DFT results

Q: What does GGA-PBEsol give for HfPt in Pm-3m, #221 (on the lattice of HfRu)?
A: The K_0 is 275 GPa.

Q: What does GGA-PBE give for MnVO₄ in Cmmm, #65?
A: The calculated band gap is 0.00 eV.

Task: estimate the GGA-PBE result for HfCrN₂ in P-6, #174.
Answer: crystal density 9.765 g/cm3, average nearest-neighbor distance ⟨d_NN⟩ 1.980 Å, lattice parameter along the a axis 5.145 Å, unit cell dimension c 5.752 Å and first-shell ⟨d⟩ at the Cr site 2.013 Å

Q: What does Buckingham (force field) give for TiO2 in Pnma (+2.25% shear strain between [100] and [010]) (remark: doubtful: it relaxed to a cell whose proportions differ from the given one's by over 8%)?
A: The strain-induced change in total energy is 0.541 meV/atom and the shear stress τ is 0.436 GPa.